DFT results

compound & space group & system & theory & calculated band gap [eV] \\
\hline
Sr2Ag2In & - & (101) film, about 9 Å thick (on the ordered crystal's own axes), with Ca for the outermost Sr & HSE & 0.00 \\
RbScO$_2$ (110) & I$\bar{4}$2d, tetragonal & 8.4 Å thin film & HSE & 3.88 \\
Nb3Ni5Sb5 & C2 & (100) surface, 13.8 Å film & HISS+SOC & 0.00 \\
Bi$_5$SbSe$_2$Te$_7$ & Cm, monoclinic & - & DFT-LDA & 0.18 \\
Sr$_2$MgSb$_2$ (110) & Cmc2$_1$, orthorhombic & 9.2 Å thin film & HSEsol & 1.21 \\
Sc$_2$BiTe & C2/m, monoclinic & - & GGA-PBEsol & 0.00 \\
ordered In$_{0.75}$Ga$_{0.25}$N & R$\bar{3}$m, rhombohedral & - & HSE12s & 1.46 \\
Pd$_5$Au (100) & C2/m, monoclinic & 4.5 Å thin film & r²SCAN & 0.00 \\
SrCaNH & Imma & - & DSH & 2.76 \\
TaCoNiAl (110) & F$\bar{4}$3m, cubic & 4.2 Å thin film & HSE & 0.00 \\
ScPt$_2$In & - & (110) surface slab, ~7 Å thick & HSE12s+SOC & 0.00 \\
ordered Ta$_{0.25}$Nb$_{0.75}$S$_2$ & R$\bar{3}$m, rhombohedral & - & rVV10 & 0.00 \\